Calculated properties

We ran PET-MAD-S 1.6 (machine-learned potential) on HfZrCSi (space group Pmn21) and found that its K0 is 116 GPa.
We ran r2SCAN on Ta3WCo2 (space group Fmm2) (under biaxial strain of -1.5% in the (001) plane) and found that its DOS within ~0.2 eV of EF is 0.803 states/eV per atom, its strain energy per atom is 7.229 meV per atom and its average in-plane stress (tensile positive) is -5.319 GPa.